Calculated properties

LiVN2 in Pna21, orthorhombic was studied in r²SCAN, where its V/N equals 11 A^3/atom.

Within r²SCAN, Sr2Ir2Si in C2/c, monoclinic is found to have a V/N of 22 A^3/atom.

CrCoIr2 in Amm2 was studied in r²SCAN, where its V/N equals 13 A^3/atom.

Within r²SCAN, La5Co2Zn2 in Cmce, orthorhombic is found to have a V/N of 26 A^3/atom.